DFT results

Task: estimate the r2SCAN-D4//ωB97X-D3(BJ) result for the gas-phase dissociative electron attachment e⁻ + LaEt3 → LaEt2⁻ (rearranged) + C2H5 (remark: not checked against measurements).
Answer: thermodynamic threshold (T = 0 K) 1.95 eV